Calculated properties

| crystal | case | theory | remark | isotropic part of the ⁴⁷Ti hyperfine tensor [MHz] |
|---|---|---|---|---|
| alpha-germanium | titanium interstitial, at the measured lattice, charge +2, spin 1, about C3v symmetry, nucleus: Ti with 10 Ge at 2.57 to 2.93 Å, part of the defect and with the most spin | r2SCAN on HSE06 geometries | transition-metal guests' couplings missed their lab check; a mean over unlike nuclei or directions; much of the isotropic part may be the PAW potential's error; the orbital term is left out, and may be large; in a test radical the isotropic part was over 25% off the all-electron value | -2.57 |
| monoclinic zirconium dioxide | titanium substitutional on zirconium paired with a nitrogen substitutional on oxygen, charge +2, spin 1/2, on the O site with 3 Zr at a mean 2.09 Å, about C1 symmetry, nucleus: Ti with 6 O at 1.92 to 2.28 Å and 1 N at 2.02 Å, part of the defect, 2.02 Å from the atom with the most spin | r2SCAN on HSE06 geometries | transition-metal guests' couplings missed their lab check; much of the isotropic part may be the PAW potential's error; the orbital term is left out, and may be large; in a test radical the isotropic part was over 25% off the all-electron value | 3.34 |